According to DFT-PBEsol, CdS (space group R3m, No. 160) has a computed electronic band gap of 1.04 eV. In experiments on CdS (P63mc), the band gap is 2.4 eV (bulk).
At the HSEsol level, Pt2S3Se (space group P3m1, No. 156) shows a computed electronic band gap of 0.46 eV.
According to BLYP, SnMn2FeO6 (space group R3, No. 146) (remark: not the ground state) has a computed electronic band gap of 0.00 eV.
According to DFT-HSE06, TiHfI8 (space group P2, No. 3) has a computed electronic band gap of 1.87 eV.
At the DFT (LDA) level, Co3V13 (space group P4/mmm, No. 123) shows a computed electronic band gap of 0.00 eV.
According to DFT-HSE06, SnHfSr2O6 (space group Fm-3m, No. 225) has a computed electronic band gap of 5.45 eV.
At the DFT-PBEsol level, Bi6YNa (space group P4/mmm, No. 123) (under biaxial strain of -3% in the (001) plane, other dimensions fixed) shows a computed electronic band gap of 0.00 eV.
At the GW (G0W0 from PBE) level, PtHfSe4 (space group P2/m, No. 10) shows a computed electronic band gap of 0.62 eV.